Simulation summary

ScMgZrCu (P4mm) was studied in r2SCAN meta-GGA, where its saturation magnetisation μ_0M_s equals 0.049 T and its spin polarization of the density of states at the Fermi level equals -28 %. Pb$_{2}$IrF$_{8}$ (C2/m) was studied in HSE06 hybrid DFT, where its computed minimum vertical gap between the valence and conduction bands equals 1.97 eV. Mn6GaGe (P-6m2) was studied in r2SCAN meta-GGA, where its CIE 1976 lightness equals 75, its CIELAB red-green coordinate a* equals 1, its b* value equals 2 and its CIELAB chroma C* equals 2. ZnSb$_{2}$O$_{3}$Cl$_{2}$ (Pnma) was studied in r2SCAN+rVV10, where its a-axis hole mass m$_{h}$,a equals 1.8 m₀, its m$_{h}$* along b equals 7.8 m₀ and its effective hole mass along the crystallographic c axis equals 9.6 m₀.